* hexagonal NaBaP in P-62m: r2SCAN density 3.72 g/cm³, energy above competing phases -72 meV/atom, cohesive energy 3.15 eV/atom